Computed values

Compound; Case; Functional; Remark; Result
substitutional defect B_S in an unsupported 1T-HfS₂ sheet one monolayer thick; -; r2SCAN+rVV10; "depends on the cell's size; one charge is never the lowest in HSE06 (negative U); such values missed their lab check"; "trap level Et − Ev (0/1−) 1.75 eV; trap depth Ec − Et (0/1−) -0.12 eV; ε(0/-1) vs. vacuum -4.96 eV"
AlN; Ti_Al-Li_Al pair, global-minimum configuration found for each charge state; DD-r2SCAN; not checked against measurements; "trap level Et − Ev (1−/2−) 4.98 eV; pressure coefficient of ε(-1/-2) − EV 19 meV/GPa; d[EC − ε(-1/-2)]/dP 25 meV/GPa"
wurtzite BeO; Pᵢ center; HSE06; "a lower state may be missing; the guest may have taken a host atom's site; the host's gap may be too narrow; this method missed its lab check"; "trap level Et − Ev (3+/1+) 3.70 eV; trap depth Ec − Et (3+/1+) 5.87 eV; trap level Et − Ev (1−/3−) 6.83 eV; trap depth Ec − Et (1−/3−) 2.73 eV"
baddeleyite-type HfO₂; Moᵢ center, spin magnetic moments of 1 and 2 μB in charge states +3 and +2, respectively, metastable in charge state +2; DD-r2SCAN; -; "trap level Et − Ev (3+/2+) 3.55 eV; trap depth Ec − Et (3+/2+) 3.03 eV"